DFT results

formula, space group, system, functional, remark, result
pristine Ir(111), -, "surface Ir atom (bonded to 9 Ir, and to Ti of the adsorbate; level with the adsorbate-free surface's top heavy atom) beside intact adsorbed TiF4, surface coverage 0.98 nm⁻²", r²SCAN+rVV10, -, minimum Ir–Ir bond length 2.67 Å; largest bonded Ir–Ir distance 2.79 Å; Ir–Ti(ads) bond length 2.48 Å
Mo(110) with adsorbed Mo(CH2CHCH2)4, -, -, detailed balance with unit sticking on r²SCAN+rVV10//rev-vdW-DF2, the same calculation in rev-vdW-DF2 missed its lab check on binding energies, log10(k_des/s⁻¹) at 200 °C -17.9; log10(k_des/s⁻¹) at 300 °C -11.8; log10(k_des/s⁻¹) at 400 °C -7.6
"methylated a-SiO2 (SiOCH model, 2.8 Si-CH3/nm², 1.4 OH/nm²) after the reaction O-H* + MoF6 → O-MoF5* + HF", -, "H2 adsorbed, simulation cell cross-section 1.45 nm²", transition-state theory on optB88-vdW//r²SCAN+rVV10, not checked against measurements; one patch of a glass that a learned potential made; the slab may have a lower form, "Ea(molecular desorption, 250 °C) in the Arrhenius rate law 0.06 eV; log10(k_des/s⁻¹) for molecular desorption at 150 °C 11.7; log10(k_des/s⁻¹) for molecular desorption at 250 °C 11.8; log10(k_des/s⁻¹) for molecular desorption at 350 °C 11.9; log10(k_des/s⁻¹) for molecular desorption at 450 °C 11.9"
AlMeCl2 adsorbed on bare RuAl(110), -, "coverage 1.00 per nm², intact", r²SCAN+rVV10, "at best metastable, as a reacted form is lower in r2SCAN+rVV10", nearest adsorbate Al–surface Al bond distance 2.73 Å; closest bonding distance of adsorbate Al to surface Ru 2.68 Å; closest bonding distance of adsorbate Cl to surface Ru 2.55 Å; maximum change in Al–Cl bond length upon adsorption 0.132 Å; maximum change in Al–C bond length upon adsorption 0.030 Å; maximum change in C–H bond length upon adsorption 0.004 Å
Cl at the Σ9 symmetric tilt GB in fcc Rh with boundary plane (221) and tilt axis [1-10], -, "substituted for Rh, areal solute concentration 2.31 atoms/nm²", LAK + Landauer transport, the same calculation in r2SCAN missed its lab check on pure metals' clean boundaries; may not be converged, "ΔRA relative to the clean boundary 0.062 fΩ m²; Sharvin-corrected specific resistance 0.458 fΩ m²; ⟨R⟩, average electron reflection probability 51.1 %; Landauer conductance divided by cross-sectional area 1.114 ×10¹⁵ S/m²"
CaAu, Cmcm, "r2SCAN structure, axes a < c < b", DFT-HSE06, -, G/A (ballistic) across (111) 0.544 ×10¹⁵ S/m²
InGaZnO4 quenched into the amorphous state at 3 K ps⁻¹, -, "14 O atoms (those within 4 Å of the defect) at an O vacancy (charge +2; the missing O was bonded to 3 In; nearest metals In at 1.9 Å, In at 2.3 Å, In at 2.3 Å, Ga at 3.0 Å and Ga at 3.5 Å)", DFT-r2SCAN, "not checked against measurements; a learned potential made the glass; without the cell's charged background, about 0.2 eV higher per unit of positive charge", initial-state ⟨EB(defect) − EB(no defect)⟩ for the O 1s level of the same atoms 0.21 eV
corundum (Al2O3), -, "Cu on the Al site (Cu_Al), 1×10^20 uncharged defects per cm³, each with 2 unpaired electrons, mean over directions", r²SCAN + T-matrix and Boltzmann transport, this method missed its lab check; leaves out scattering by the defect's spin or reorientation, κ_lat at 300 K with boundary scattering (L = 20 nm) 12.1 W/m-K; κ_lat at 300 K with boundary scattering (L = 100 nm) 19.7 W/m-K; κ_lat at 300 K with boundary scattering (L = 1000 nm) 29.0 W/m-K
Mn diffusion along the coincidence interface of Cu(111) with Ti-terminated TiN(111), -, "matched at 4:3 surface cells, rotated by 30°, TiN strained by -2.4% and -2.4%", DFT-PBEsol, the same calculation in r2SCAN missed its lab check; an idealized interface; may depend on the cell's width, energy penalty for Mn as an interstitial or interstitialcy relative to its most stable state there 1.08 eV
tetragonal LiAg, I41/amd, DFT-r2SCAN optimised crystal structure, r²SCAN + Boltzmann transport with a constant relaxation time, this method missed its lab check on Hall coefficients for a constant mean free path; the lattice has imaginary phonons at 295 K in one or more functionals; the mean Hall coefficient's sign depends on the scattering that is assumed, "ordinary low-field Hall coefficient RH for B ∥ a at 295 K (negative for electrons) 0.157 ×10⁻¹⁰ m³/C; low-field ordinary Hall coeff. (295 K, B ∥ c, n-type negative) 0.176 ×10⁻¹⁰ m³/C; direction-averaged initial slope dρ_H/dB of the ordinary Hall resistivity at 295 K (negative if electron-like) 0.163 ×10⁻¹⁰ m³/C"
interstitial Cl in amorphous In-Ga-Zn oxide (In:Ga:Zn = 2:1:2), -, "Fermi level at the conduction band minimum, against ½Cl2", DFT-r2SCAN, a learned potential made the glass; not checked against measurements, "σ(E_f) over sites, q = -1 0.49 eV"
an isolated pair of neutral N and Rb atoms, -, "lowest electronic state found, spin-unrestricted", scalar-relativistic r²SCAN, -, mean-square total spin ⟨S²⟩ at a distance of 1 Å 0.00; mean-square total spin ⟨S²⟩ at a distance of 1.1 Å 0.00; mean-square total spin ⟨S²⟩ at a distance of 1.2 Å 0.00; mean-square total spin ⟨S²⟩ at a distance of 1.3 Å 0.00; mean-square total spin ⟨S²⟩ at a distance of 1.4 Å 0.00; mean-square total spin ⟨S²⟩ at a distance of 1.5 Å 0.00
"amorphous Si2N2O (1.7 NH2/nm², 3.4 OH/nm², 3.4 NH/nm²)", -, "reaction O-H* + GeCl4 → O-GeCl3* + HCl, A = 1.18 nm², P = 10 Pa", transition-state theory on rev-vdW-DF2//r²SCAN+rVV10, this method missed its lab check on sticking probabilities; includes a surface proton's move; its edge-sharing tetrahedra may be unusually reactive; one patch of a glass that a learned potential made; the adsorbed by-product has given its proton to another atom; the slab has a lower form; with estimated vibrations, "log10(net TOF / s⁻¹) at 150 °C, without competing reactions -2.1; log10(net TOF / s⁻¹) at 250 °C, without competing reactions -1.9; log10(net TOF / s⁻¹) at 350 °C, without competing reactions -1.8; log10(net TOF / s⁻¹) at 450 °C, without competing reactions -1.6"
"substrate-free HfO2 film with a thickness of 6 cation layers, cut parallel to the (010) plane of the polar Pca21 crystal", -, "bare 2×1 slab, polar axis along c", LDA on r²SCAN+rVV10 geometries, not checked against measurements, surface energy (mean of both faces) 2.04 J m-2; ΔE_tot w.r.t. the bulk P21/c phase 605.7 meV per cation; energy of the parent bulk crystal relative to the bulk monoclinic (P21/c) phase 48.6 meV per cation; abs. face-to-face vacuum-level offset 0.03 eV
F-43m 3C-SiC with Te impurities filling 3.12% of the C sites (N_Te = 1.5×10²¹ cm⁻³), -, "neutral dopants in a periodic supercell, undoped r2SCAN lattice parameters, without SOC", TASK on r²SCAN geometries, not checked against measurements, "Fermi level position above the CBM (pristine host, same electron density, compensating jellium) 1.041 eV"
gas-phase reaction SiF3N(CH3)2 → SiF3NCH3 + CH3, -, -, CCSD(T)//PBE0-D3(BJ), -, enthalpy change for the reaction at 298 K 372.7 kJ mol⁻¹
β-Si3N4(0001) with 6.0 F and 6.0 NH per nm², -, "recoil ejection of H from the surface, H coordinated to 1 N of the surface and sitting 0.45 Å below the top atom, one run after a 5.455 eV kick straight out along the normal, lateral cell area 1.50 nm², 0 K", r²SCAN molecular dynamics, -, maximum attractive force on the departing H atom 5.43 eV/Å; displacement of H along the outward surface normal at the maximum restoring force 0.44 Å; polar ejection angle θ as the H clears the surface 32 degrees; lateral kinetic energy of the H atom as it clears the surface 0.08 eV; kinetic energy of the substrate when H clears the surface 0.13 eV; Δr_max of the slab atoms as the ejected H comes clear 0.11 Å
amorphous 2:2:1 indium-gallium-zinc oxide, -, "O atom (bonded to 1 In, 1 Ga and 1 Zn at 1.81 to 2.20 Å), melt-quench model no. 3, without defects", LAK on r²SCAN geometries, such values missed their lab check; a learned potential made the glass, ¹⁷O C_Q 5.07 MHz
OSiO adsorbed on Al-terminated θ-CuAl2(001), -, -, optB88-vdW//rev-vdW-DF2, the same calculation in rev-vdW-DF2 missed its lab check; the surface itself rearranges, E_f [H2O(g)/SiH4(g)/H2(g) reference] -3.62 eV
reaction CoCp2* → Co(cyclo[CCHCHCHCH])(Cp)* + H* on Al/Co-terminated CoAl(110), -, -, harmonic transition-state theory on r²SCAN+rVV10//rev-vdW-DF2, the same calculation in rev-vdW-DF2 missed its lab check on barriers; the slab's lower magnetic state isn't used, log10 of the fraction of gas-phase collisions with the surface that lead to reaction at 300 °C 0.0
[ZrCl2(OH)2(H2O)2] = [ZrCl2(OH)3(H2O)]⁻ + H⁺ in aqueous solution, -, -, ωB97M-V/SMD//B3LYP-D4 with 12 explicit outer waters plus a DLPNO-CCSD(T) correction found without them, the same calculation in ωB97M-V/SMD missed its lab check; the method's mean absolute error on like measurements is 1.9 log units, acid dissociation constant (pKa) at 25 °C 4.1
reaction CuFCl(g) + e⁻ → CuF(g) + Cl⁻(g), -, -, PBE0-D3(BJ)//ωB97X-D3(BJ), not checked against measurements, thermochemical threshold Eth(0 K) -0.49 eV
adsorbate-free MgO(100), -, "reaction Mg* + 2 HCl(g) + 2 CO(g) → Mg vacancy holding 2 H + MgCl2(CO)2(g) at a top Mg atom (originally bonded to 5 O), 1.41 nm^2 surface supercell", HSE06-D3(BJ)//r²SCAN+rVV10, not checked against measurements, "overall reaction energy, normalised to the number of atoms removed 0.41 eV"
"indium gallium oxide (amorphous, 1 In per 2 Ga)", -, "O atom (neighbours Ga at 1.96 Å (which has 5 O), Ga at 2.02 Å (5 O), In at 2.14 Å (5 O), Ga at 2.24 Å (6 O)), melt-quench model no. 1, without defects", HSE06 ΔSCF on r²SCAN geometries, not checked against measurements; a learned potential made the glass, O 1s binding energy relative to the average for oxygen in the defect-free film 0.48 eV
rutile TiO2 with 1 Zr for Ti in 8 formula units, -, "(101) film clamped to the lattice of SnO2, space group P1, the ideal rutile cell's axes, single domain at 0 K and fixed strain", DFT (LDA), "the same calculation in r2SCAN+rVV10 missed its lab check; for one orientation of the dopants; the cell is polar, so this may be a frozen ferroelectric's response; undoped rutile TiO2 comes out much too soft", "out-of-plane dielectric constant between fields of ±1 MV/cm 132; out-of-plane polarization change ΔP⊥ under a field of 1 MV/cm applied in the stiffer sense 11.37 μC/cm²; capacitive energy density at 1 MV/cm (E ⊥ film plane, stiffer bias direction) 5.63 J/cm³"
neutral Ge atom interacting with a neutral Lu atom in vacuum, -, "lowest electronic state obtained, classical binary collision, repulsive part of the potential only, germanium on lutetium at rest, incident energy in the lab frame", scalar-relativistic r²SCAN, not checked against measurements, stopping cross section due to elastic nuclear collisions at 142 eV 266 eV Å²; stopping cross section due to elastic nuclear collisions at 425 eV 509 eV Å²; stopping cross section due to elastic nuclear collisions at 1415 eV 963 eV Å²; stopping cross section due to elastic nuclear collisions at 4245 eV 1620 eV Å²
gas-phase reaction ReI → Re + I, -, -, r²SCAN-D4//PBE0-D3(BJ), a ground state's spin is unsure, "bond dissociation enthalpy, ΔH_298 243.2 kJ mol⁻¹"
reaction cyclo[CH2CH2CH2CHCH]* → cyclo[CH2CH2CHCHCH]* + H* on Si-terminated hexagonal MoSi2(10-11), -, -, rev-vdW-DF2, this method missed its lab check; a much lower path may exist, reaction barrier measured from the adsorbed reactant 1.54 eV; transition-state energy relative to the gas-phase reactant 0.08 eV
electron-induced dipolar dissociation of gaseous IrOF4 into F⁻ and IrOF3⁺, -, -, ωB97M-V//ωB97X-D3(BJ), not checked against measurements, thermochemical threshold Eth(0 K) 10.63 eV
the reaction SiHCl* → SiH* + Cl* on Si-terminated HfSi(210) (axes b < c < a), -, -, rev-vdW-DF2, this method missed its lab check, reaction barrier measured from the adsorbed reactant 0.04 eV
"otherwise uncovered Si(001)-2×1 surface, one As atom buried just below the reacting site", -, "reaction Cl* + H* → HCl(g) (recombinative desorption) at the two atoms of one dimer (Si-Cl and Si-H), periodic surface cell, 2.36 nm²", HSE06-D3(BJ)//r²SCAN+rVV10, r2SCAN+rVV10 missed its lab check on barriers; a lower path may exist; its electronic state is in doubt; no saddle was found, activation energy barrier (Ea) 2.94 eV
gaseous CF3CF2CH3, -, "name: 1,1,1,2,2-pentafluoropropane", B2GP-PLYP-D3(BJ)//ωB97X-D3(BJ), -, vertical ionization potential 12.91 eV; adiabatic ionisation energy 11.48 eV